Calculated properties

Within RPBE, an adsorbed manganese cluster of 5 atoms on the clean Ta-terminated θ-TaN(0001) surface (prior to any reaction with the substrate) (remark: the same calculation in r2SCAN+rVV10 missed its lab check; a larger cell may hold a lower, longer shape; the heaped form may be barely stable, or a saddle) is found to have a relative energy of the upright or heaped isomer with respect to the flat-lying isomer of 1.19 eV. Within PBEsol, a 3-atom Re cluster on monolayer h-BN (unreacted with the surface) (remark: the same calculation in r2SCAN+rVV10 missed its lab check; the flat form may be barely stable, or a saddle; the flat form isn't level) is found to have a relative energy of the upright or heaped isomer with respect to the flat-lying isomer of -0.37 eV. a 4-atom Sn cluster on TiN(111), with a full layer of F in the places of the next N (unreacted with the surface) was studied in r2SCAN+rVV10 (remark: this method missed its lab check; an idealized termination), where its relative energy of the upright or heaped isomer with respect to the flat-lying isomer equals 0.27 eV. the clean RuAl(110) surface with an adsorbed Nb_6 cluster (prior to any reaction with the substrate) was studied in r2SCAN+rVV10 (remark: this method missed its lab check; the slab's magnetism may be an artefact), where its relative energy of the upright or heaped isomer with respect to the flat-lying isomer equals 0.98 eV. Within r2SCAN+rVV10, Mn5 cluster on Mo(110) (prior to any reaction with the substrate) (remark: this method missed its lab check) is found to have a relative energy of the upright or heaped isomer with respect to the flat-lying isomer of 1.38 eV. Within rev-vdW-DF2, a 5-atom Re cluster on a free monolayer of MoS2, with one top S in 16 missing (unreacted with the surface) (remark: the same calculation in r2SCAN+rVV10 missed its lab check; rests on an intact structure that is metastable against reacting with the surface; the flat form isn't level) is found to have a relative energy of the upright or heaped isomer with respect to the flat-lying isomer of -2.04 eV. Within PBEsol, the clean IrO2(110) surface with an adsorbed Mo_3 cluster (prior to any reaction with the substrate) (remark: the same calculation in r2SCAN+rVV10 missed its lab check; may include a change of the surface itself; rests on an intact structure that is metastable against reacting with the surface; the thin slab distorts) is found to have a relative energy of the upright or heaped isomer with respect to the flat-lying isomer of 3.25 eV. Within RPBE, the clean RuO2(110) surface with an adsorbed Sn_6 cluster (prior to any reaction with the substrate) (remark: the same calculation in r2SCAN+rVV10 missed its lab check; a larger cell may hold a lower, longer shape; the slab's magnetism may be an artefact; the flat form isn't level) is found to have a relative energy of the upright or heaped isomer with respect to the flat-lying isomer of 0.71 eV. Within PBEsol, a 4-atom platinum nucleus on the surface of monolayer MoSe2 (prior to any reaction with the substrate) (remark: the same calculation in r2SCAN+rVV10 missed its lab check) is found to have a relative energy of the upright or heaped isomer with respect to the flat-lying isomer of -1.34 eV. Within r2SCAN+rVV10, 3-atom Fe cluster on clean Si(100), p(2×2) asymmetric-dimer reconstruction (prior to any reaction with the substrate) (remark: this method missed its lab check; may include a change of the surface itself; an atom lies within the surface; the two forms lie at unlike depths, so it's no preference of shape; rests on an intact structure that is metastable against reacting with the surface; the flat form isn't level) is found to have a relative energy of the upright or heaped isomer with respect to the flat-lying isomer of 0.51 eV. Within PBEsol, Re6 cluster on Ag(111) (prior to any reaction with the substrate) (remark: the same calculation in r2SCAN+rVV10 missed its lab check) is found to have a relative energy of the upright or heaped isomer with respect to the flat-lying isomer of -1.52 eV. Within r2SCAN+rVV10, a 5-atom rhenium cluster adsorbed on the α-cristobalite SiO2(101) surface bearing 2.4 trimethylsiloxy and 2.4 OH groups per nm² (prior to any reaction with the substrate) (remark: this method missed its lab check; may include a change of the surface itself; an atom lies within the surface; a lower flat form between the capping groups may have been missed; rests on an intact structure that is metastable against reacting with the surface; the flat form may be barely stable, or a saddle; the flat form isn't level) is found to have a relative energy of the upright or heaped isomer with respect to the flat-lying isomer of -3.22 eV.